DFT results

| formula | symmetry | theory | remark | Pugh's ratio B/G | longitudinal wave speed cL [km s⁻¹] | transverse speed of sound [km s⁻¹] | average sound speed v_avg [km s⁻¹] | θ_Debye [K] | minimum lattice contribution to the thermal conductivity [W/m-K] |
|---|---|---|---|---|---|---|---|---|---|
| CuPt2Cr | I4/mmm | r²SCAN | metallic, and in good metals electrons carry most of the heat | 2.24 | 4.69 | 2.48 | 2.77 | 343 | 0.93 |
| La3Au2Ge4 | C2/m | r²SCAN | metallic, and in good metals electrons carry most of the heat | 1.85 | 4.15 | 2.33 | 2.59 | 267 | 0.59 |
| Sr2NF (strontium nitride fluoride) | R-3m | r²SCAN | - | 1.61 | 4.93 | 2.87 | 3.19 | 357 | 0.84 |
| RhMnZr2 | P4/mmm | r²SCAN | metallic, and in good metals electrons carry most of the heat | 2.68 | 4.70 | 2.34 | 2.63 | 299 | 0.76 |